Computed values

| formula | system | method | remark | height-matched single-line IR intensity gained per simulation cell [km/mol] |
|---|---|---|---|---|
| amorphous SiO2 with 4.1 OH per nm² | gain peak (mostly the antisymmetric N-C stretch of CH2 bonded to C and N) in the infrared difference spectrum (after less before, reacting groups only, field normal to the surface, 20 cm-1 line width) of the step O-H* + SiMe3(NC4H8) → O-SiMe2(NC4H8)* + CH4, 1.5 nm² cell | r²SCAN+rVV10 | not checked against measurements; one small patch, and a learned potential made the glass; the product may have lower forms | 27 |